Simulation summary

| Compound | System | Method | Remark | Result |
|---|---|---|---|---|
| methylated a-SiO₂ representing SiOCH, with surface densities of 2.8 nm⁻² for Si-CH₃ and 1.4 nm⁻² for OH | reaction [C4H11O3Si]* + Ru(tmm)(CO)3 → [C4H11O3Si]Ru(tmm)(CO)2* + CO (Ru(tmm)(CO)3 = tricarbonyl(trimethylenemethane)ruthenium) at a full inhibitor layer of butyltrihydroxysilane (bound by Si(nBu)(OH)3 → SiC4H11O3* + H*; 2.8 per nm²), 1.45 nm² periodic slab, gas held at 10 Pa | transition-state theory on HSE06-D3(BJ)//r²SCAN+rVV10 | not checked against measurements; one patch of a glass that a learned potential made; the slab may have a lower form; with estimated vibrations | Arrhenius desorption energy E_des of the gaseous product, T = 250 °C 0.13 eV; log10 k_des (k_des in s⁻¹) for the gaseous product at 250 °C 12.8 |
| NH₂/NH-terminated amorphous Si₃N₄ (4.3 NH₂/nm², 4.3 NH/nm²) | reaction [C2H3O2]* + Hf(MeCp)2Me2 → Me* + [C2H3O2]Hf(MeCp)2Me (Hf(MeCp)2Me2 = dimethylbis(methylcyclopentadienyl)hafnium) at a full inhibitor layer of acetic acid (bound by AcOH + NH2* → C2H3O2* + NH3; 4.3 per nm²), 1.16 nm² periodic slab, gas held at 10 Pa | transition-state theory on rev-vdW-DF2//r²SCAN+rVV10 | not checked against measurements; its edge-sharing tetrahedra may be unusually reactive; one patch of a glass that a learned potential made; the slab has a lower form; with estimated vibrations | Arrhenius desorption energy E_des of the gaseous product, T = 250 °C 0.73 eV; log10 k_des (k_des in s⁻¹) for the gaseous product at 250 °C 13.0 |
| a-Al₂O₃ slab with 7.2 surface OH per nm² | reaction CH3S* + H* → MeSH at a full inhibitor layer of methanethiol (bound by MeSH + OH* → CH3S* + H2O; 4.5 per nm²), 1.11 nm² supercell | transition-state theory on optB88-vdW//r²SCAN+rVV10 | r2SCAN+rVV10 missed its lab check on layers' densities and losses; one patch of a glass that a learned potential made; the slab has a lower form; with estimated vibrations | Arrhenius desorption energy E_des of the gaseous product, T = 250 °C 1.04 eV; log10 k_des (k_des in s⁻¹) for the gaseous product at 250 °C 6.9 |
| Cu2O(100) with 5.6 bridging OH per nm² (a model of copper's native oxide) | reaction O-H* + MoO2Br2 → O-MoO2Br* + HBr, 1.43 nm² cell, gas at 10 Pa | transition-state theory on rev-vdW-DF2//r²SCAN+rVV10 | not checked against measurements | Arrhenius desorption energy E_des of the gaseous product, T = 250 °C 0.31 eV; log10 k_des (k_des in s⁻¹) for the gaseous product at 250 °C 11.9 |
| a-HfO₂ slab with 6.7 surface OH per nm² | reaction OH* + tBuCOOH → O2CtBu* + H2O (tBuCOOH = pivalic acid), 1.19 nm² periodic slab, gas held at 10 Pa | transition-state theory on HSE06-D3(BJ)//r²SCAN+rVV10 | not checked against measurements; an upper limit; one patch of a glass that a learned potential made; other bonds change too; with estimated vibrations | Arrhenius desorption energy E_des of the gaseous product, T = 250 °C 1.10 eV; log10 k_des (k_des in s⁻¹) for the gaseous product at 250 °C 5.5 |
| a-Ta₂O₅ slab with 4.7 surface OH per nm² | reaction Mo(CO)6 → Mo(CO)5* + CO, 1.27 nm² periodic slab, gas held at 10 Pa | transition-state theory on r²SCAN+rVV10 | not checked against measurements; one patch of a glass that a learned potential made; the slab has a lower form | Arrhenius desorption energy E_des of the gaseous product, T = 250 °C 0.21 eV; log10(A_des / s⁻¹) for the gaseous product at 250 °C 14.2; log10 k_des (k_des in s⁻¹) for the gaseous product at 250 °C 12.2 |
| bare W(110) | reaction [C2H6N]* + HfI4 → I* + [C2H6N]HfI3 at a full inhibitor layer of bis(dimethylamino)dimethylsilane (bound by SiMe2(NMe2)2 → SiC4H12N* + C2H6N*; 1.3 per nm²), 1.48 nm² cell, gas at 10 Pa | transition-state theory on optB88-vdW//r²SCAN+rVV10 | not checked against measurements; with estimated vibrations | Arrhenius desorption energy E_des of the gaseous product, T = 250 °C 0.84 eV; log10 k_des (k_des in s⁻¹) for the gaseous product at 250 °C 11.1 |
| bare Cu(111) surface | reaction [C6H5S]* + HfCp(NMe2)3 → NMe2* + [C6H5S]Hf(C5H5)(NMe2)2 (HfCp(NMe2)3 = (cyclopentadienyl)tris(dimethylamido)hafnium) at a full inhibitor layer of benzenethiol (bound by PhSH → C6H5S* + ½ H2; 5.4 per nm²), less one molecule per cell,, 1.48 nm² periodic slab, gas held at 10 Pa | transition-state theory on r²SCAN+rVV10 | not checked against measurements; a surface atom is drawn up, over an unknown barrier; the separated products may be too high; with estimated vibrations | Arrhenius desorption energy E_des of the gaseous product, T = 250 °C 1.30 eV; log10(A_des / s⁻¹) for the gaseous product at 250 °C 18.2; log10 k_des (k_des in s⁻¹) for the gaseous product at 250 °C 5.6 |